DFT results

Within PBE, orthorhombic Pt3Pd5 (Cmm2) (+2% biaxial strain in the (001) plane) is found to have a computed band gap of 0.00 eV. Within PBE, InGaAl2O6 (R3) (+1% biaxial strain in the (0001) plane) is found to have a computed band gap of 2.75 eV. tetragonal ZrSi2N4 (I-42d) was studied in PBE, where its computed band gap equals 2.78 eV. Within PBEsol, hexagonal Ru3Co (P-6m2) (+2% biaxial strain in the (0001) plane) is found to have a computed band gap of 0.00 eV. orthorhombic ZrRu2Nb2N5 (Imm2) (at 10 GPa) was studied in PBEsol, where its computed band gap equals 0.00 eV. GaAlS3 (Cm) was studied in PBEsol, where its computed band gap equals 1.26 eV. Within HSE06@PBE, trigonal Mo4SeTe7 (P3m1) is found to have a computed band gap of 0.89 eV. CoFeNi2 (P4mm) (+2% uniaxial strain along [001]) was studied in r2SCAN, where its computed band gap equals 0.00 eV.